DFT-HSE06 gives VFeRuAl (space group F-43m) a theoretical least direct gap of 1.04 eV.
DFT-r2SCAN gives K6MgCl8 (space group I4/mmm) a net moment of 0.0 μB/atom.
HSE06+D3 gives NdTlO3 (space group No. 148) (remark: 4f levels left out) a theoretical band gap of 3.0 eV.
r²SCAN+U gives Ni4Mg3O8 (space group No. 166) an energy of formation of -1.9 eV/atom.